Simulation summary

crystal  symmetry  system  method  lattice constant a [Å]  lattice constant c [Å]  mean distance from the doped site to its 3 nearest neighbours [Å]  change in volume per atom [%]
trigonal Sn<sub>4</sub>S<sub>3</sub>Se<sub>5</sub>  P3m1, trigonal  point defect As<sub>Se</sub> (site 2 of 5), substituted fraction x = 1/15  r2SCAN+D3(BJ)  3.753  24.57  2.714  -0.129